First-principles data

monoclinic AlSiTe$_{3}$ (space group #12), (001) in-plane biaxial strain of +1.5%, no out-of-plane cell relaxation by HSE -> computed smallest direct gap 1.810 eV
tetragonal Rb$_{2}$NbSeCl$_{5}$ (space group #107), under 6 GPa by HLE16 -> mean electronic relative permittivity 3.783, long-wavelength refractive index (mean over directions) 1.945
monoclinic Au$_{2}$AsPO$_{8}$ (space group #5) by r²SCAN -> lattice constant c 7.822 Å, density 5.898 g/cm³, β of the conventional cell 96.87 °
rhombohedral Na$_{2}$Li$_{2}$CaP$_{2}$ (space group #166), -2.4% uniaxial deformation along [1$\bar{1}$00], cell otherwise fixed by GGA-PBEsol (remark: doubtful) -> static permittivity 15
RbAgS (space group P-6m2) by MS2 -> computed band gap 0.5 eV
B31 NiSi, [010] axis strained uniaxially by +2.25% by GGA-PBEsol -> resistivity at 300 K 8 μΩ cm [expt.: unstrained NiSi (Pnma): resistivity 10.5 μΩ cm (298 K)]
monoclinic Mg$_{2}$Rh (space group #15) by PET-OMAD-S (machine-learned potential) -> energy of formation -0.3 eV per atom
orthorhombic CrPt$_{4}$Pd (space group #47) by PBEsol+DMFT -> largest lasting moment of a d shell in the paramagnet 2.945 μB, largest instantaneous moment of a d shell 3.376 μB
CsSnGaF6 (space group P1), -3.6% uniaxial strain along [001] by SG4 -> volume 18 Å³ per atom
CaRu2GeAs (space group I4mm) by PET-OMat-S (machine-learned potential) (remark: without LO-TO splitting) -> top optical phonon 276 cm⁻¹
ScPt2 (space group I4/mmm) by r²SCAN -> energy of formation -1.0 eV per atom
triclinic Hf$_{2}$TaNb$_{5}$S$_{12}$ (space group #1) by PET-MAD-S 1.6 (machine-learned potential) -> volume 21 Å³ per atom